cubic lithium bismuthide by HSE06+D3(BJ) => calculated Eg^dir 1.598 eV
disilicon dinitride oxide in Cmc2_1, #36, +3% (100) biaxial strain, out-of-plane dimension fixed by HSE06@PBE => calculated Eg^dir 6.064 eV
HfSnSSe3 in P3m1, #156 by r²SCAN+rVV10 => calculated Eg^dir 1.248 eV
wurtzite GaAs in P63mc by PBE => calculated Eg^dir 0.148 eV; vs measured: GaAs (sphalerite, F-43m): band gap = 1.43 eV (at Γ)
YInN2 in P4/nmm, #129, +1.5% (001) biaxial strain, out-of-plane dimension fixed by HSE06@PBE => calculated Eg^dir 1.773 eV
MgSnZn2O4 in Pm, #6 by HSE06@PBE => calculated Eg^dir 2.370 eV
ordered GeS0.25Se0.5Te0.25 in Pm, #6 by GLLB-SC => calculated Eg^dir 1.181 eV
Zr3SiO8 in P-43m, #215, [110] axis strained uniaxially by +2.4% by PBE => calculated Eg^dir 3.767 eV